Computed values

Au13Cu2 [P-1], Zn substituting for Au (site 6 of 7), 1 in 26 by HSE06 => ΔE<sub>sub</sub> -0.62 eV
Zn2HgSe3 [P1] by r²SCAN+D3(BJ) => average volume per atom 22.1 Å^3/atom
NaBaHgBi [F-43m, No. 216], neutral Na-on-Hg antisite, supercell size: 32 atoms, reference: pure elements by r2SCAN => E<sub>f</sub> 0.75 eV
NiIn3 [P42/mnm] by PBEsol => formation enthalpy -0.09 eV atom⁻¹
MgCu<sub>2</sub>SiS<sub>2</sub>TeSe [Cm, No. 8] by PBEsol (remark: doubtful) => ε<sub>s</sub> 11.0
CaAu2In [P63/mmc], (10-10) surface, 12.2 Å film by v2-sregTM => average DOS within approximately ±0.2 eV of the Fermi level 0.501 states/eV per atom
Cd2SnGeP4 [I-4], (100) surface, 5.8 Å film by r2SCAN => computed energy band gap 1.07 eV
Zr<sub>2</sub>VMnGe<sub>2</sub> [P-4m2, No. 115] by PBEsol (remark: doubtful) => formation enthalpy -0.67 eV atom⁻¹